{"compound": "amorphous SiO2 with 4.1 OH per nm²", "system": "reaction O-H* + Ru(EtCp)2 → O-Ru(EtCp)* + EtCpH (Ru(EtCp)2 = bis(ethylcyclopentadienyl)ruthenium) at a full inhibitor layer of acetic acid (bound by AcOH + OH* → C2H3O2* + H2O; 3.4 per nm²), less one molecule per cell,, 1.45 nm² cell, gas at 10 Pa", "method": "transition-state theory on rev-vdW-DF2//r²SCAN+rVV10", "remark": "not checked against measurements; one patch of a glass that a learned potential made; the slab has a lower form; with estimated vibrations", "Ea(from adsorbed state, 250 °C) in the Arrhenius rate law [eV]": 1.92, "log10(k/s⁻¹) from the adsorbed state at 250 °C": -7.4, "log10(k_rev/s⁻¹) at 250 °C": 6.1, "EA (Arrhenius) for volatile product desorption at 250 °C [eV]": 1.12, "lg(k_des/s⁻¹) for gaseous product desorption, T = 250 °C": 7.0, "log10 γ (γ = reaction probability per collision) at 250 °C": -20.1}